Calculated properties

formula; symmetry; system; method; remark; result
InP (indium(III) phosphide); -; O_{P}-C_{P} pair, charge 0, Cs symmetry, local vibrational mode: the 3rd highest of 6, mainly a stretch of In-C; PBEsol at r2SCAN's lattice; the structure may be metastable in r2SCAN; harmonic vibrational frequency (64-site supercell, single k-point) 475 cm^-1
ScF3(100) at its fivefold site; -; reaction Sc(NH2)* + 2 F* → Sc vacancy + ScF2(NH2)(g) at a top Sc atom (originally bonded to 5 F), 1.62 nm² cell; r2SCAN+rVV10; "not checked against measurements; includes a rearrangement of the surface; the vacancy's form may be peculiar to r2SCAN+rVV10"; energy to desorb the etch product 5.68 eV
bare Rh(111); -; band of the antisymmetric Hf-Cl stretch of Cl bonded to Hf and Rh (one mode per cell) at the reacting site after the step HfCl4 → HfCl3* + Cl*, 1.0 nm² cell; r2SCAN+rVV10; the product may have lower forms; mean bond distance of the stretching bonds 2.401 Å
Si (silicon); -; Se_{Si} defect, uncharged; r2SCAN meta-GGA; "rough, as its electronic state depends on the k-points; sensitive to a small gap between the defect's levels"; "minimum principal value of the onsite force-constant tensor Φ_ii of the selenium atom 5.9 eV/Å²; middle eigenvalue of the on-site force-constant matrix of Se 5.9 eV/Å²; maximum principal value of the onsite force-constant tensor Φ_ii of the selenium atom 7.4 eV/Å²"
Ni(iPr-dad)2 adsorbed on Ni/Si-terminated NiSi(111) precovered with 3.9 I per nm²; -; 1.54 nm² cell, iPr-dad: 1,4-diisopropyl-1,4-diazabutadiene; rev-vdW-DF2; -; "net atoms-in-molecules (AIM) charge of the adsorbate 0.33 e; Δφ on adsorption -1.13 eV; wavenumber of the stiffest harmonic adsorbate mode 3098 cm^-1"
amorphous oxide of Ga and Zn in the atomic ratio 5:1; -; "O atom (bonded to 2 Ga and 1 Zn; 3.27 Å from the defect) at an O vacancy (charge +2; the missing O was bonded to 3 Ga; nearest metals Ga at 2.2 Å, Ga at 2.4 Å, Ga at 2.5 Å, Ga at 2.5 Å and Ga at 2.8 Å)"; r2SCAN meta-GGA; "not checked against measurements; a learned potential made the glass; includes a lasting rearrangement of the glass; without the cell's charged background, about 0.2 eV higher per unit of positive charge; with the core hole its sign may differ"; "initial-state ΔBE(O 1s) vs. the O mean in the defect-free film 0.14 eV; O 1s binding energy shift in the initial-state approximation, relative to the same atom without the defect -0.12 eV"
monoclinic HfO2(-111) surface, hydroxylated to 2.3 terminal OH nm⁻² and 2.3 bridging OH nm⁻², with 2.3 H2O nm⁻²; -; reaction O-H* + AlMe2(OiPr) → O-AlMe(OiPr)* + CH4 (first ligand exchange), lateral cell area of 1.31 nm²; ωB97M-V//r2SCAN+rVV10; r2SCAN+rVV10 missed its lab check on barriers; "E_TS − E(separated reactants) -1.73 eV; energy barrier of the reverse surface reaction, from adsorbed products 2.58 eV"
first transition state in the aqueous cleavage of the B-O bond of B(OH)2-OSi(OH)3 (a cluster model of borosilicate glass) by HF; -; "2 further explicit waters, etchant at 1 mol/L, associative path; at this point: B-F forms and H transfer"; ωB97M-V/SMD//B3LYP-D4; -; "B–O(leaving group) Wiberg bond index 0.87; charge of the central B in Knizia's intrinsic atomic orbital scheme 0.94 e; partial charge on the leaving oxygen from intrinsic atomic orbital analysis -0.88 e; bond order (Wiberg) of the nascent B–F bond 0.30"
F_O defect in a-In-Ga-O (In/Ga = 1/1); -; O site originally coordinated by two Ga at 1.84 and 1.86 Å and one In at 2.08 Å; DD-PBE0; "a learned potential made the glass; not checked against measurements; one site in one model"; Fermi level, counted upwards from the conduction band minimum, at which the ion takes two electrons and parts into a neutral O vacancy and a distant ion (charge +1) 0.30 eV
K interstitial in a-Ta40W35Si25; -; inserted into the largest voids, then relaxed, average over sites; PBEsol on r2SCAN geometries; "the same calculation in r2SCAN missed its lab check; a learned potential made the glass; single hops understate the barrier to diffusion"; "minimum migration energy for one hop 1.80 eV; saddle-point energy of the lowest-barrier hop relative to bulk K 7.55 eV"
O vacancy plus 2 H near the a-HfO2/a-SiO2 heterointerface, model 2; -; a-HfO2 side of interface 1, d = 1.0 Å; HSE06 hybrid DFT; "one site in one model; a metastable level; this method missed its lab check"; "ε(+2/+1) − E_VBM, a-HfO2 4.71 eV; ε(+1/0) − E_VBM, a-HfO2 1.76 eV"
alpha-aluminum oxide; R-3c, #167; O_{i}-Hf_{Al} pair, most stable geometry for each charge state; DD-r2SCAN; not checked against measurements; "transition level (+/−) above E_v 4.47 eV; pressure coefficient of the (+1/-1) charge transition level with respect to the valence band edge -2 meV/GPa; d[E_C − ε(+1/-1)]/dP 53 meV/GPa"
(0001)-oriented wurtzite-phase ZnO, surface-hydroxylated to 5.6 bridging OH groups/nm²; -; "surface O atom (bonded to H and 2 Zn; 0.1 Å above the adsorbate-free surface's top heavy atom; one of 2 alike) beside the adsorbed product of the step O-H* + Sn(tBu)(NMe2)3 → O-Sn(tBu)(NMe2)2* + HNMe2, surface concentration Γ = 0.92 nm⁻²"; r2SCAN ΔSCF on r2SCAN+rVV10 geometries; "its lab check passed, but had no case like this; the slab has an unscreened polarization field; the slab's own field lowers the top's lines by roughly 0.2 eV against the substrate's; the product may have lower forms"; "O 1s binding energy (referenced to the vacuum level of the adsorbate-free surface, calibrated to one measured line) 534.01 eV; O 1s relative binding energy (substrate line set to zero) 0.74 eV; initial-state contribution to the substrate-referenced oxygen 1s binding-energy shift -0.19 eV"
SiH4* dissociation to SiH3* and H* on the Co/Si-terminated CoSi(100) surface at a preadsorbed CO coverage of 3.4 nm⁻²; -; lateral cell area: 1.17 nm²; r2SCAN+rVV10//rev-vdW-DF2; "the same calculation in rev-vdW-DF2 missed its lab check on clean surfaces' barriers; the slab's lower magnetic state isn't used; the clean surface's value is doubtful"; transition-state energy relative to that on the clean surface, both referenced to the gas phase -0.09 eV
amorphous In-Ga-Zn oxide (In:Ga:Zn = 5:1:6); -; "H atom (neighbours Zn at 1.58 Å (which has 3 O), In at 2.00 Å (4 O); nearest O at 2.45 and 2.76 Å) at an O vacancy holding one H (charge 0; as H on metal; the missing O was bonded to 2 In and 2 Zn; nearest metals In at 1.7 Å, In at 2.1 Å, Zn at 2.5 Å, Zn at 2.7 Å and Zn at 2.9 Å)"; LAK on r2SCAN geometries; "not checked against measurements; a learned potential made the glass; it may ionize in a larger cell; this form is never the stable one in HSE06"; "isotropic part of the ¹H hyperfine tensor 63 MHz; weakest principal hyperfine coupling to the hydrogen-1 nucleus 58.6 MHz; ¹H HFCC (intermediate-magnitude principal component) 59.2 MHz; ¹H A-tensor principal value (largest by absolute value) 71.1 MHz"
vanadium on W's site in free-standing monolayer WSe2 (2H) under 4% biaxial tension; -; -; dielectric-dependent range-separated hybrid r2SCAN; "a charge is only barely stable; such values missed their lab check"; "donor level (+/0) above E_v 0.10 eV; donor level (+/0) below E_c 1.85 eV; charge-state transition energy E(+1/0) on the absolute vacuum scale -5.74 eV"